When CTiO₄ (Cmmm, #65) is calculated with GGA-PBEsol, the ρ is 4.210 g/cm^3, the mean NN distance is 1.714 angstrom, the length of lattice vector a is 6.111 angstrom, the b is 6.179 angstrom, the unit-cell parameter c is 2.588 angstrom and the mean distance between the carbon site and the 6 closest atoms is 1.679 angstrom. When CoCaCr4O8 (F-43m) is calculated with r²SCAN (remark: not the ground state), the ρ is 4.643 g/cm^3, the mean NN distance is 2.000 angstrom, the length of lattice vector a is 8.537 angstrom and the mean distance between the calcium site and the 4 closest atoms is 2.136 angstrom. We ran LDA on tausonite (strontium titanate) ((001) plane strained biaxially by -1.6%) and found that its ρ is 5.412 g/cm^3, its mean NN distance is 2.067 angstrom, its shortest Sr–X distance (X in the first shell) is 2.687 angstrom, its longest Sr–X distance (X = first-shell neighbor) is 2.722 angstrom and its lattice strain perpendicular to the (001) planes is 0.970 %. Measurements on unstrained SrTiO3 (Pm-3m) find a density of 5.13 g/cm³ (specific gravity). When CuAsC₂O₆ (R3̄, #148) is calculated with GGA-PBEsol, the ρ is 4.212 g/cm^3, the mean NN distance is 1.475 angstrom, the length of lattice vector a is 4.758 angstrom, the unit-cell parameter c is 15.60 angstrom and the mean distance between the arsenic site and the 6 closest atoms is 2.170 angstrom. When AlBSb₂ (C2/m, #12) is calculated with rev-vdW-DF2, the ρ is 5.288 g/cm^3, the mean NN distance is 2.205 angstrom, the length of lattice vector a is 11.37 angstrom, the b is 3.617 angstrom, the unit-cell parameter c is 9.479 angstrom and the conventional unit-cell parameter β is 115.0 °. When Tl2Ga2SSe3 (P3m1) is calculated with PBE+D3(BJ), the ρ is 6.362 g/cm^3, the mean NN distance is 2.574 angstrom, the length of lattice vector a is 3.912 angstrom, the unit-cell parameter c is 16.09 angstrom and the mean distance between the thallium site and the 4 closest atoms is 2.640 angstrom. When Ba₃P (P6₃/mcm, #193) is calculated with GGA-PBEsol, the ρ is 3.413 g/cm^3, the mean NN distance is 3.086 angstrom, the length of lattice vector a is 7.925 angstrom, the unit-cell parameter c is 7.924 angstrom and the mean distance between the phosphorus site and the 6 closest atoms is 3.086 angstrom. We ran rVV10 on barium iodide (BaI₂) (R3̄m, #166) and found that its ρ is 4.350 g/cm^3, its mean NN distance is 3.474 angstrom, its length of lattice vector a is 5.242 angstrom, its unit-cell parameter c is 37.64 angstrom and its mean distance between the barium site and the 6 closest atoms is 3.474 angstrom. In the lab, BaI2 (Pnma) shows a density of 5.15 g/cm³ (printed as specific gravity). When VMoC (I-4m2) is calculated with GGA-PBEsol, the ρ is 7.570 g/cm^3, the mean NN distance is 1.995 angstrom, the length of lattice vector a is 4.157 angstrom, the unit-cell parameter c is 8.068 angstrom and the mean distance between the vanadium site and the 3 closest atoms is 2.051 angstrom. We ran GGA-PBE on Hf2VNbSi4 (Pmmm) and found that its ρ is 7.949 g/cm^3, its mean NN distance is 2.604 angstrom, its length of lattice vector a is 3.686 angstrom, its b is 4.596 angstrom, its unit-cell parameter c is 7.561 angstrom and its mean distance between the niobium site and the 12 closest atoms is 2.809 angstrom. When TiZrN₂ (P6̄m2, #187) is calculated with GGA-PBEsol, the ρ is 6.583 g/cm^3, the mean NN distance is 2.175 angstrom, the length of lattice vector a is 3.045 angstrom, the unit-cell parameter c is 5.249 angstrom and the mean distance between the titanium site and the 6 closest atoms is 2.156 angstrom. We ran GGA-PBEsol on AuCu₃O₂ (R3̄m, #166) and found that its ρ is 8.460 g/cm^3 and its mean NN distance is 1.869 angstrom. When SnReSe₂Te₂ (Pm, #6) is calculated with r2SCAN+rVV10, the ρ is 7.714 g/cm^3, the mean NN distance is 2.606 angstrom, the length of lattice vector a is 6.080 angstrom, the b is 3.505 angstrom, the unit-cell parameter c is 7.283 angstrom and the conventional unit-cell parameter β is 95.22 °. We ran GGA-PBEsol on ScB₂N₃ (P3m1, #156) and found that its ρ is 3.648 g/cm^3, its mean NN distance is 1.634 angstrom, its length of lattice vector a is 2.796 angstrom, its unit-cell parameter c is 14.60 angstrom and its mean distance between the scandium site and the 4 closest atoms is 1.986 angstrom. We ran GGA-PBE on Hg₂SSe (P3m1, #156) and found that its ρ is 7.351 g/cm^3, its mean NN distance is 2.635 angstrom, its length of lattice vector a is 4.337 angstrom, its unit-cell parameter c is 28.41 angstrom and its mean distance between the mercury site and the 4 closest atoms is 2.660 angstrom. We ran GGA-PBE on CsCl-type ruthenium monosilicide (uniaxial [110] strain of -3%) and found that its ρ is 8.540 g/cm^3, its mean NN distance is 2.496 angstrom, its shortest Si–X distance (X in the first shell) is 2.496 angstrom, its longest Si–X distance (X = first-shell neighbor) is 2.577 angstrom and its average Poisson strain is 1.131 %. In experiments on unstrained RuSi (β, B2, Pm-3m), the density is 8.5 g/cm³.